DFT results

## Sn-substituted Ruddlesden-Popper Sr5Ti4O13 (1 Sn on Ti sites per 2 f.u.), σ = 0, C2, ideal-RP-cell axes, a ≤ b
r²SCAN+rVV10 results
remark: this method missed its lab check; functionals disagree on whether it's polar
wavenumber of the soft transverse optical phonon polarised along a: 40 cm-1
soft phonon frequency for polarization along b: 43 cm-1
c-axis soft-mode frequency: 147 cm-1
soft-mode share of the a-axis lattice permittivity: 0.14
ratio of the soft-mode dielectric strength to the ionic permittivity along b: 0.20
soft-mode fraction of the ionic dielectric tensor component ε_ion,cc: 0.18

## Zn-alloyed SrZrO3 perovskite with 1 Zn on the Sr sublattice per 8 formula units, relaxed to zero stress, space group Pm, pseudocubic lattice a ≤ b ≤ c
r²SCAN+rVV10 results
remark: this method missed its lab check; the cell is polar, so this may be a frozen ferroelectric's response
wavenumber of the soft transverse optical phonon polarised along a: 226 cm-1
soft phonon frequency for polarization along b: 201 cm-1
c-axis soft-mode frequency: 205 cm-1
soft-mode share of the a-axis lattice permittivity: 0.28
ratio of the soft-mode dielectric strength to the ionic permittivity along b: 0.19
soft-mode fraction of the ionic dielectric tensor component ε_ion,cc: 0.20

## periodic (001) heterostructure of alternating CaTiO3 and CaZrO3 perovskite layers, 1/1 stacking of cation planes, fully relaxed cell, P21 symmetry, pseudocubic setting a ≤ b
r²SCAN+rVV10 results
remark: this method missed its lab check; the cell is polar, so this may be a frozen ferroelectric's response
wavenumber of the soft transverse optical phonon polarised along a: 80 cm-1
soft phonon frequency for polarization along b: 143 cm-1
c-axis soft-mode frequency: 132 cm-1
soft-mode share of the a-axis lattice permittivity: 0.13
ratio of the soft-mode dielectric strength to the ionic permittivity along b: 0.15
soft-mode fraction of the ionic dielectric tensor component ε_ion,cc: 0.17

## TiO2 (anatase, 12 f.u.) with 2 of the Ti sites occupied by Al and 1 of the O sites vacant, one quasirandom arrangement, vanishing stress tensor, sp. gr. P1, ideal anatase crystal axes labeled so that a ≤ b
LDA results
remark: the same calculation in r2SCAN+rVV10 missed its lab check
wavenumber of the soft transverse optical phonon polarised along a: 481 cm-1
soft-mode fraction of the ionic dielectric tensor component ε_ion,cc: 0.14

## perovskite BaZrO3 with 1 Y and 1 Nb both substituting for Zr per 8 formula units, minimum-energy configuration among those sampled, fully optimized, P4/m symmetry, a ≤ b ≤ c in pseudocubic notation
r²SCAN+rVV10 results
remark: this method missed its lab check
wavenumber of the soft transverse optical phonon polarised along a: 66 cm-1
soft phonon frequency for polarization along b: 66 cm-1
c-axis soft-mode frequency: 123 cm-1
soft-mode share of the a-axis lattice permittivity: 0.75
ratio of the soft-mode dielectric strength to the ionic permittivity along b: 0.75
soft-mode fraction of the ionic dielectric tensor component ε_ion,cc: 0.33

## B1-MgO/B1-ZnO (111) superlattice, alternating 2 and 2 cation layers, zero stress, space group R-3m, pseudocubic axes with a ≤ b ≤ c
r²SCAN+rVV10 results
remark: this method missed its lab check
wavenumber of the soft transverse optical phonon polarised along a: 254 cm-1
soft phonon frequency for polarization along b: 254 cm-1
c-axis soft-mode frequency: 254 cm-1
soft-mode share of the a-axis lattice permittivity: 0.29
ratio of the soft-mode dielectric strength to the ionic permittivity along b: 0.29
soft-mode fraction of the ionic dielectric tensor component ε_ion,cc: 0.29

## MgO in the rock-salt structure with Cd occupying 4 of the 16 Mg sites in the cell, single quasirandom supercell with P1 symmetry at zero stress, pseudocubic axes a, b, c from shortest to longest
LDA results
remark: the same calculation in r2SCAN+rVV10 missed its lab check
wavenumber of the soft transverse optical phonon polarised along a: 319 cm-1
soft phonon frequency for polarization along b: 157 cm-1
c-axis soft-mode frequency: 273 cm-1
soft-mode share of the a-axis lattice permittivity: 0.10
ratio of the soft-mode dielectric strength to the ionic permittivity along b: 0.10
soft-mode fraction of the ionic dielectric tensor component ε_ion,cc: 0.14

## Sr4Ti3O10 in the Ruddlesden-Popper structure, I4/mmm phase under +0.5% (001) epitaxial strain, Ruddlesden-Popper aristotype axes chosen so that a ≤ b
r²SCAN+rVV10 results
remark: this method missed its lab check; functionals disagree on whether it's polar; r2SCAN+rVV10 missed a lab check of how strain shifts anatase's soft mode
wavenumber of the soft transverse optical phonon polarised along a: 32 cm-1
soft phonon frequency for polarization along b: 32 cm-1
soft-mode share of the a-axis lattice permittivity: 0.95
ratio of the soft-mode dielectric strength to the ionic permittivity along b: 0.95

## SrTiO3 (perovskite, 8 f.u. cell, 4 Bi in place of Sr, 4 Sc in place of Ti), single SQS, fully relaxed, space group Cc, pseudocubic a ≤ b ≤ c
GGA-PBEsol results
remark: the same calculation in r2SCAN+rVV10 missed its lab check; the cell is polar, so this may be a frozen ferroelectric's response; omits the quantum motion that keeps real SrTiO3 non-polar
wavenumber of the soft transverse optical phonon polarised along a: 50 cm-1
soft phonon frequency for polarization along b: 50 cm-1
c-axis soft-mode frequency: 50 cm-1
soft-mode share of the a-axis lattice permittivity: 0.18
ratio of the soft-mode dielectric strength to the ionic permittivity along b: 0.11
soft-mode fraction of the ionic dielectric tensor component ε_ion,cc: 0.11

## Sr3Hf2O7 in the Ruddlesden-Popper structure, (001) film strained biaxially by 0%, Cmc2₁ symmetry, a_RP ≤ b_RP in the ideal Ruddlesden-Popper cell
LDA results
remark: the same calculation in r2SCAN+rVV10 missed its lab check; r2SCAN+rVV10 missed a lab check of how strain shifts anatase's soft mode
wavenumber of the soft transverse optical phonon polarised along a: 90 cm-1
soft phonon frequency for polarization along b: 90 cm-1
soft-mode share of the a-axis lattice permittivity: 0.11
ratio of the soft-mode dielectric strength to the ionic permittivity along b: 0.11

## Ruddlesden-Popper Sr5Ti4O13 with 2 La for Sr and 2 Na for Sr in 2 formula units, lowest arrangement found, stress-free, space group P1, the ideal Ruddlesden-Popper cell's axes a ≤ b
r²SCAN+rVV10 results
remark: this method missed its lab check; its symmetry isn't settled; its force constants are noisier than usual
wavenumber of the soft transverse optical phonon polarised along a: -20 cm-1
soft phonon frequency for polarization along b: -20 cm-1
c-axis soft-mode frequency: -20 cm-1
soft-mode share of the a-axis lattice permittivity: 0.25
ratio of the soft-mode dielectric strength to the ionic permittivity along b: 0.21
soft-mode fraction of the ionic dielectric tensor component ε_ion,cc: 0.21

## perovskite SrHfO3 with 1 La and 1 K co-substituted on the Sr site in 8 formula units, unstressed, most stable arrangement identified, Pm space group, pseudo-cubic notation with a ≤ b ≤ c
GGA-PBEsol results
remark: the same calculation in r2SCAN+rVV10 missed its lab check
wavenumber of the soft transverse optical phonon polarised along a: 121 cm-1
soft phonon frequency for polarization along b: 197 cm-1
c-axis soft-mode frequency: 210 cm-1
soft-mode share of the a-axis lattice permittivity: 0.12
ratio of the soft-mode dielectric strength to the ionic permittivity along b: 0.10
soft-mode fraction of the ionic dielectric tensor component ε_ion,cc: 0.16